Calculated properties

Cs₂MoO₂S₂(001) surface (C2/c, monoclinic), slab thickness = 8.7 Å by LDA => E_vac − E_CBM 3.2 eV
CaZn (Cmcm, orthorhombic), neutral Ca vacancy, in the zinc-rich limit, using a cell of 24 atoms by PET-OMat-S (machine-learned potential) => defect formation energy 1.3 eV
ScPt₅Pd₂ (C2/m, monoclinic), Ni substitutional on Pt (next to 8 Pt and 4 Sc), site fraction 1/20 by r2SCAN => substitution energy E_sub 0.4 eV
tetragonal spinel nickel rhodite, N substitutional on O, site fraction 1/16 by PBEsol => unit cell dimension a 5.953 angstrom, lattice constant c 8.407 angstrom, ⟨d⟩ from the doped site to its 4 NNs 1.944 angstrom, volume change per atom -0.252 %
ordered Sr₀.₅Ca₀.₅ZrN₂ (Imma, orthorhombic) by PBEsol (remark: doubtful: the cell and its end members may not have kept one structure) => ΔH_mix relative to CaZrN₂ (Imma) and SrZrN₂ (Imma) 59.13 meV/atom
ReOF2 (C2/m), sheet, 1 layer by HISS (remark: doubtful: the run may have ended in a false, metastable or unconverged electronic or spin state) => DOS within ~0.2 eV of E_F 0.231 states/eV per atom
TiTaSnTe₆ (P1, triclinic) by HSE06 => DOS within ~0.4 eV of E_F 0.341 states/eV per atom
Fe2MnSnN (P4/mmm), Ga substituting for Sn, 25% Ga by r2SCAN => highest spin magnetic moment among all atomic sites 3.251 μ_B
Ba₂ZnSn (Fm3̄m, cubic) by MACE-MPA-0+D3(BJ) (machine-learned potential) => E_f -0.5 eV atom⁻¹
SrAuZn₂Ga (I4mm, tetragonal), neutral Zn vacancy, 25-site supercell, all Δμ = 0 relative to the elemental phases by PBEsol => defect formation energy 0.9 eV
rutile stannic oxide(101) surface (P4₂/mnm, tetragonal), slab thickness = 8.0 Å by TASK => computed energy band gap 1.9 eV; vs observed: SnO2 (P42/mnm): band gap 3.5 eV (n-type electrode)
Ga₇P₂As₂Sb₃ (P1, triclinic), Al substitutional on Ga (next to 4 Sb), site fraction 1/14 by PET-OMat-S+D3(BJ) (machine-learned potential) => substitution energy E_sub 0.1 eV
BaLa₄ (I4/mmm, tetragonal), neutral Ba self-interstitial, 25 atoms per supercell by r2SCAN => maximum host-atom displacement 0.555 angstrom
Sc₄Pt₂AuAg (R3̄m, rhombohedral), neutral Pt vacancy, 32-site supercell, all Δμ = 0 relative to the elemental phases by PBEsol => defect formation energy 3.0 eV
MgGa₆Al (P4/mmm, tetragonal) by r2SCAN => DOS within ~0.4 eV of E_F 0.346 states/eV per atom
Cu2MoSe4 (I-42m), sheet, 1 layer by r2SCAN+rVV10 => effective mass of electrons 1.10 mₑ
SrLaPt₂P₂ (P3̄m1, trigonal), neutral Pt vacancy, 24-site supercell, all Δμ = 0 relative to the elemental phases by PBEsol => defect formation energy 1.5 eV
ScPd (Pm-3m), In substituting for Pd, 1 in 16 by r2SCAN => unit cell dimension a 3.311 angstrom, ⟨d⟩ from the doped site to its 8 NNs 2.963 angstrom, volume change per atom 1.476 %
CdAl2SnO6 (R3), neutral Al-on-Sn antisite, 40-atom cell, from the pure elements by r2SCAN => defect formation energy -1.3 eV
Cs2SrMnBr6 (P-3m1), (10-10) surface, 6.7 Å film by r2SCAN => specific surface energy 0.1 J m-2
LiH₂AsOF₆ (Imma, orthorhombic), neutral H vacancy, 44-site supercell, all Δμ = 0 relative to the elemental phases by OFR2 (remark: doubtful: it includes the strain energy of another functional's geometry) => defect formation energy 3.1 eV
Ca4FeO5 (I4/m) by PBEsol => total magnetic moment per atom 0.4 Bohr magnetons per atom
Cu2Te2O5Cl2 (P-4), S substituting for Cl, 1 in 8 by PBEsol (remark: not the ground state) => total magnetization of the cell 7 μ_B, highest spin magnetic moment among all atomic sites 0.580 μ_B
AgCu₄(101) surface (P4/mmm, tetragonal), slab thickness = 10.6 Å by HSE06 => DOS within ~0.2 eV of E_F 0.236 states/eV per atom
chalcopyrite silver aluminum disulfide, Mo substitutional on Al, site fraction 1/10 by PBEsol+DMFT => largest long-lived d-shell local moment in the paramagnetic state 1.077 μ_B, largest instantaneous d-shell magnetic moment 1.705 μ_B
SnSi₁₁ (P31m, trigonal), neutral Si vacancy (site 2 of 5), 36 atoms per supercell by HSEsol => highest spin magnetic moment among all atomic sites 0.000 μ_B
magnesium indium telluride (MgIn₂Te₄) (Ama2, orthorhombic) by WC => effective mass of electrons 0.11 mₑ
MgLaAg (P31m) by SG4 => DOS within ~0.4 eV of E_F 0.952 states/eV per atom
Y3Sb2Te (P-3m1), (10-10) surface, 11.2 Å film by BLYP => DOS within ~0.2 eV of E_F 0.658 states/eV per atom
YScFe₂CGe₂(010) surface (Cm, monoclinic), slab thickness = 9.6 Å by PBEsol => total magnetic moment per atom 0.1 Bohr magnetons per atom
Au₂Bi₃(0001) surface (P6₃/mmc, hexagonal), slab thickness = 20.0 Å by HSE06 => work function φ 4.2 eV
ordered Hf₀.₅Ti₀.₅N(112̄0) surface (R3̄m, rhombohedral), slab thickness = 4.6 Å by HSE06 => DOS within ~0.2 eV of E_F 0.505 states/eV per atom